Simulation summary

At the r²SCAN level, CuEuP (P6$_3$/mmc) shows a volume of 19.4 Å³/atom.